{"formula": "trigonal Ba2H3Br", "sg": "No. 164", "xc": "HSE", "theoretical smallest direct band-gap energy E_g,dir [eV]": 3.44, "theoretical fundamental gap including spin–orbit effects [eV]": 3.09}